Q: What does r²SCAN+rVV10 give for Cu3Au-type Pt3Pb?
A: The ΔE_f is -0.13 eV/atom.

Task: estimate the DFT-r2SCAN result for the lanthanum iridium phosphide LaIr2P2 (P4/nmm, no. 129).
Answer: ΔE_f -1.14 eV/atom

Task: estimate the DFT-PBE result for CaPt intermetallic (Pm-3m, no. 221).
Answer: ΔE_f -0.84 eV/atom

Task: estimate the r²SCAN+rVV10 result for niobium oxide trichloride (Cc, no. 9).
Answer: ΔE_f -1.85 eV/atom
In the lab, NbOCl3 (P42/mnm) shows a formation enthalpy of -879.5 kJ/mol (298 K).

Q: What does HSE06+D3 give for chalcopyrite copper aluminium disulphide?
A: The ΔE_f is -0.97 eV/atom.

Task: estimate the r²SCAN+rVV10 result for aluminum orthoarsenate (I4_1md, no. 109).
Answer: ΔE_f -2.23 eV/atom
As measured, AlAsO4 (P3121) has a formation enthalpy of -1431.1 kJ/mol, or -2.4721 eV/atom (298.15 K).

Task: estimate the DFT-r2SCAN result for CsNbB2O6 (Pmn2_1, no. 31).
Answer: ΔE_f -2.71 eV/atom

Q: What does DFT-PBE give for the lanthanum rhenium silicide LaRe4Si2 (Cmmm, no. 65)?
A: The ΔE_f is -0.42 eV/atom.

Task: estimate the DFT-r2SCAN result for Sr3H2(BH4)2F2 (P2_1/c, no. 14).
Answer: ΔE_f -1.14 eV/atom

Q: What does DFT-r2SCAN give for Ra3CoScO6 (I4mm)?
A: The ΔE_f is -2.61 eV/atom.

Task: estimate the r²SCAN+rVV10 result for lorándite TlAsS2.
Answer: ΔE_f -0.33 eV/atom

Task: estimate the DFT-PBE result for NiHg (Pm-3m).
Answer: ΔE_f 0.20 eV/atom